Computed values

According to r²SCAN, Hf3NiPd3As4 in Pm has a rms displacement along one axis at 0 K (Hf) of 0.031 Å, a rms displacement along one axis at 0 K (Ni) of 0.046 Å, a rms displacement along one axis at 0 K (Pd) of 0.038 Å and a rms displacement along one axis at 0 K (As) of 0.038 Å.